With r2SCAN, we obtain for tetragonal Ba₂BiGe₃Mg₄ (space group P4̄m2, No. 115) a states at the Fermi level per eV per atom of its element (Ba 5d) of 0.066, a states at the Fermi level per eV per atom of its element (Ge 4s) of 0.012, a states at the Fermi level per eV per atom of its element (Ge 4p) of 0.32, a states at the Fermi level per eV per atom of its element (Bi 6s) of 0.034 and a states at the Fermi level per eV per atom of its element (Bi 6p) of 0.24.
Calculations on tetragonal AgCaSr₂ (space group P4mm, No. 99) with r2SCAN yield a mean Bader basin volume (Sr) of 37.3 Å³, a mean Bader basin volume (Ca) of 34.1 Å³ and a mean Bader basin volume (Ag) of 47.6 Å³.
Calculations on trigonal AgO₆SbW (space group P3̄1c, No. 163) with r2SCAN yield a bulk modulus of 80 GPa.
With r2SCAN, we obtain for monoclinic Ag₂Al₂Zn (space group C2/c, No. 15) a bulk modulus of 96 GPa.
Calculations on tetragonal Ge₃Ni₁₂Rh (space group P4/mmm, No. 123) with r2SCAN yield an electrons per atom (filled shells, Ge 4p) of 3.1 and a band centre from the Fermi level (filled shells, Ge 4p) of -4.99 eV.
With r²SCAN+rVV10, we obtain for rhombohedral BiIn₂Te (space group R3̄m, No. 166) an elastic constant (C11) of 76.1 GPa, an elastic constant (C12) of 34.7 GPa, an elastic constant (C13) of 41.1 GPa, an elastic constant (C33) of 71.8 GPa, an elastic constant (C44) of 28.1 GPa and an elastic constant (C14) of 10.4 GPa.
Calculations on rhombohedral BaIn₂Li₂Sn₂ (space group R3̄m, No. 166) with r2SCAN yield an electrons per atom (filled shells, Ba 5p) of 6.0, a band centre from the Fermi level (filled shells, Ba 5p) of -14.57 eV, an electrons per atom (filled shells, In 5s) of 1.1, a band centre from the Fermi level (filled shells, In 5s) of -6.64 eV, an electrons per atom (filled shells, In 5p) of 2.4 and a band centre from the Fermi level (filled shells, In 5p) of -3.56 eV.
Calculations on monoclinic La₆SiTe₅ (space group C2/m, No. 12) with r²SCAN+rVV10 yield a nearest neighbours (La–Si) of 3.02 Å and a nearest neighbours (La–Te) of 3.22 Å.
With HSE06, we obtain for orthorhombic CoF₆Fr₂Tl (space group Immm, No. 71) a calculated band gap of 2.83 eV.
Calculations on M'-europium orthotantalate with r²SCAN shifted to the HSE06 gap yield a refractive index at 589 nm (at 15° from c) of 2.01, a refractive index at 589 nm (along b) of 2.04 and a refractive index at 589 nm (at 22° from a) of 2.12.
Calculations on Tl3Y2BiSe6 (space group C2/m) with r²SCAN+rVV10 yield a mean Bader basin volume (Tl) of 30.5 Å³, a mean Bader basin volume (Y) of 15.4 Å³, a mean Bader basin volume (Bi) of 23.5 Å³ and a mean Bader basin volume (Se) of 33.5 Å³.
Calculations on monoclinic Ca₂InZn₂ (space group C2/m, No. 12) with r2SCAN yield a mean Bader basin volume (Ca) of 16.2 Å³, a mean Bader basin volume (Zn) of 30.1 Å³ and a mean Bader basin volume (In) of 32.0 Å³.